1. Ca3FeN3 in P63/m: AM05 density of states N(E) averaged over approximately E<sub>F</sub> ± 0.4 eV 0.329 states/eV per atom, highest spin moment of any atom 1.726 μB